Simulation summary

Calculations on SiH₂F₂ adsorbed on the Mo (321) facet with detailed balance with unit sticking on r²SCAN+rVV10//rev-vdW-DF2 (remark: the same calculation in rev-vdW-DF2 missed its lab check on binding energies; some starts fell apart, so it may be short-lived) yield a log10 k_des (s⁻¹) at 200 °C of -8.5, a log10 k_des (s⁻¹) at 300 °C of -4.2 and a log10 k_des (s⁻¹) at 400 °C of -1.2.
With r²SCAN+rVV10, we obtain for As_Zn in zinc telluride a distance between As and its nearest neighbor Zn in the -1 charge state of 2.42 Å, a Δr(As) from the lattice site, q = -1 of 0.98 Å, a distance between As and its nearest neighbor Zn in the -3 charge state of 2.38 Å and a Δr(As) from the lattice site, q = -3 of 1.61 Å.
Calculations on a single gas-phase pair of neutral Ti and Cs atoms (lowest electronic state found, head-on collision, vs. center-of-mass energy) with scalar-relativistic Hartree-Fock (remark: not checked against measurements) yield a minimum internuclear distance at a collision energy of 3000 eV of 0.4328 Å.
Calculations on one yttrium atom on an unsupported 1T-phase PtS₂ monolayer with one sulfur vacancy on the upper side with r²SCAN+rVV10 (remark: not checked against measurements; a trap on the path costs more to leave; from below, a trap on the path costs more to leave) yield an out-of-plane diffusion barrier across the sheet from the top side, from the landing site of 1.70 eV and a through-sheet diffusion barrier from below, starting at the landing site of 1.14 eV.
Calculations on a surface Hf atom (bonded to 5 O and F, and to N of the adsorbate; 3.3 Å below the adsorbate-free surface's top heavy atom) beside intact adsorbed pyridine on amorphous HfO2 with 6.7 F per nm² (coverage 0.84 per nm²) with r²SCAN on r²SCAN+rVV10 geometries (remark: one small patch, and a learned potential made the glass; the surface is metastable, as it has a lower form) yield a Q_Bader of Hf (ground state) of 2.65 e and a Bader charge of Hf with the core hole (hole charge included) of 2.79 e.
Calculations on the reaction NH3* + Cl* → NH2* + HCl* on Ni/Si-terminated NiSi(010) (axes b < a < c) with harmonic transition-state theory on rev-vdW-DF2 (remark: this method missed its lab check on barriers; a lower minimum lies just before the saddle) yield a common logarithm of the rate constant of the forward reaction in s⁻¹ per site, at 200 °C and unit coverages of 1.3, a common logarithm of the rate constant of the forward reaction in s⁻¹ per site, at 300 °C and unit coverages of 3.6 and a common logarithm of the rate constant of the forward reaction in s⁻¹ per site, at 400 °C and unit coverages of 5.3.
Calculations on the B_Si–C_Si complex in alpha-quartz silicon(IV) oxide [P3₂21] (charge 0, spin 1/2, about C1 symmetry, nucleus: Si with 4 O at 1.60 to 1.66 Å, 1.66 Å from the atom with the most spin) with HSE06 (remark: the isotropic part lacks core polarization) yield a ²⁹Si A-tensor principal component of least magnitude of 38.1 MHz, an intermediate-magnitude principal value of the ²⁹Si hyperfine tensor of 39.3 MHz and a ²⁹Si principal hyperfine coupling constant of largest magnitude of 41.4 MHz.
Calculations on dissociative electron ionisation of isolated TeH(SiH₃) (products: TeH, SiH₃⁺, 2 e⁻) with ωB97M-V//ωB97X-D3(BJ) (remark: not checked against measurements) yield a thermochemical threshold at 0 K of 10.60 eV.
With HSE06 on r²SCAN geometries, we obtain for an O atom (bonded to 2 Ga and 1 Zn at 1.84 to 2.06 Å) in amorphous mixed oxide of indium, gallium and zinc in the atomic proportions 1:4:1 (defect-free, melt-quenched sample 1) (remark: such values missed their lab check; a learned potential made the glass) a ¹⁷O quadrupole coupling constant (C_Q) of 6.24 MHz.
Calculations on a Zn atom (bonded to 4 O; to 5 O without the defect; 3.80 Å from the defect) at an O vacancy holding one H (charge +1; as H on metal; the missing O was bonded to 1 In, 1 Ga and 1 Zn; nearest metals Zn at 1.8 Å, Ga at 2.0 Å, In at 2.7 Å, Zn at 3.3 Å and Zn at 3.4 Å) in amorphous mixed oxide of indium, gallium and zinc in the atomic proportions 5:1:6 with r2SCAN (remark: such values missed their lab check; a learned potential made the glass) yield a C_Q(⁶⁷Zn) of 17.5 MHz and an asymmetry parameter of the nuclear quadrupole interaction of 0.75.
Calculations on an extra Al atom in organosilicate glass (SiCOH) with two methyl groups to three Si (charge +1, mean over cells) with r2SCAN (remark: the glass is a bond-switching model; charge or spin leaves the guest in some cells) yield a Bader net charge q_B of Al at the top of the migration barrier of 2.14 e, a total magnetisation at the diffusion saddle point of 0 μ_B, a d_NN(Al) at the migration transition state of 1.56 Å and a host strain energy at the saddle point of the hop of 6.64 eV.
Calculations on the reaction SiH3* + H* → SiH2* + H2(g) (elimination from an adsorbed fragment; the group's H leaves with the other site's H) at the two atoms of one dimer (Ge-SiH3 and Ge-H) on otherwise H-covered Ge(001)-2×1 (2.56 nm² cell) with rev-vdW-DF2//r²SCAN+rVV10 (remark: not checked against measurements) yield a ΔE_rxn (separated products, best site found) of 1.08 eV.
With DD-RSH-CAM, we obtain for interstitial Ru in zinc-blende BP [F-43m] a distance between Ru and its nearest neighbor B in the +2 charge state of 1.97 Å, a distance between Ru and its nearest neighbor B in the +1 charge state of 1.97 Å, a distance between Ru and its nearest neighbor B in the 0 charge state of 2.08 Å and a distance between Ru and its nearest neighbor B in the -1 charge state of 2.09 Å.
With r²SCAN+rVV10, we obtain for the reaction As4(g) → As4* (adsorption of a growth species) on (001)-oriented GaP (2×2 surface, H-covered) (one H on each dimer, 1.18 nm² cell) (remark: not checked against measurements) an adsorption energy (negative if bound) of -0.55 eV.
With r²SCAN+rVV10//rev-vdW-DF2, we obtain for the reaction NiCl* → Ni* + Cl* on Si-terminated NiSi2(111) (remark: this method puts whole depositions too far uphill) a ΔE_rxn (species adsorbed separately) of -0.27 eV.
With rev-vdW-DF2, we obtain for Ir(C2H4)Cp adsorbed on Ir(211) a nearest-neighbor distance from adsorbate Ir to surface Ir of 2.65 Å, a shortest adsorbate-to-substrate C–Ir bond distance of 2.19 Å, a longest intra-adsorbate Ir-C bond length of 2.19 Å and a longest C-C bond length in the adsorbate of 1.49 Å.
With PBE0-D3(BJ)//ωB97X-D3(BJ), we obtain for gaseous CrO⁻ (sextet, anion of: chromium monoxide) (remark: a ground state's spin is unsure) an electronic energy gap (quartet minus sextet) of 0.22 eV.
With r2SCAN, we obtain for Taᵢ in α-trisilicon tetranitride a Bader charge of the Ta atom in charge state -3 of 0.76 e.
Calculations on the reaction Cl* + H* → HCl(g) (recombinative desorption) at the two atoms of one dimer (Ge-Cl and Ge-H) on otherwise Cl-covered Si(001)-2×1 (2.36 nm² cell) with rev-vdW-DF2//r²SCAN+rVV10 (remark: r2SCAN+rVV10 missed its lab check on barriers) yield an energy barrier of 1.47 eV, an E_a,rev (from adsorbed products) of 0.13 eV and an overall reaction barrier, maximum energy rise from any state to a subsequent state, including product desorption of 1.75 eV.
Calculations on the reaction IrCl(CO)3* + AlI2* → Ir(CO)3* + AlClI2* on Al/Ir-terminated IrAl(110) with RPBE//rev-vdW-DF2 (remark: this method puts whole depositions too far uphill) yield a ΔE_rxn (species adsorbed separately) of -1.50 eV.
With r²SCAN with HSE06 band edges, we obtain for Wᵢ in aluminium nitride (remark: a lower state may be missing; an unsure finite-size correction; such peaks were too low in GaN) an emission maximum assuming radiative hole capture by a center of charge +1 of 2.35 eV.
Calculations on one Sc atom on free-standing monolayer 1H-NbS2 with one S vacancy in the upper face (where it lands from below) with rev-vdW-DF2 (remark: the same calculation in r2SCAN+rVV10 missed its lab check) yield a height above the mid-plane of the sheet of -2.65 Å.
With r2SCAN, we obtain for an O atom (bonded to 1 In, 1 Ga and 1 Zn; 2.39 Å from the defect) at interstitial H (charge +1; as a hydroxyl; nearest metals Zn at 2.5 Å, In at 2.7 Å, Ga at 2.8 Å, Ga at 3.0 Å and In at 3.1 Å) in amorphous mixed oxide of indium, gallium and zinc in the atomic proportions 3:1:2 (remark: not checked against measurements; a learned potential made the glass; the structure isn't a minimum in HSE06; without the cell's charged background, about 0.2 eV higher per unit of positive charge; with the core hole its sign may differ) an initial-state ΔBE(O 1s) vs. the O mean in the defect-free film of -0.28 eV and an O 1s binding energy shift in the initial-state approximation, relative to the same atom without the defect of 0.15 eV.
Calculations on an isolated system of two neutral ruthenium atoms (lowest unrestricted SCF solution located) with scalar-relativistic r²SCAN yield a net number of unpaired electrons at 0.3 Å of 0.00, a net number of unpaired electrons at 0.35 Å of 4, a net number of unpaired electrons at 0.4 Å of 0.00, a net number of unpaired electrons at 0.5 Å of 4, a net number of unpaired electrons at 0.6 Å of 6 and a net number of unpaired electrons at 0.7 Å of 6.